Computed values

With r²SCAN, we obtain for an O atom (bonded to 2 In and 1 Zn; 3.31 Å from the defect) at an O vacancy (charge 0; the missing O was bonded to 2 Ga and 2 Zn; nearest metals Ga at 1.4 Å, Zn at 1.6 Å, Zn at 2.3 Å, Ga at 2.4 Å and Zn at 3.5 Å) in InGaZnO$_{4}$ in the amorphous state (remark: such values missed their lab check; a learned potential made the glass) a ¹⁷O C_Q of 4.48 MHz and a quadrupolar asymmetry of 0.58.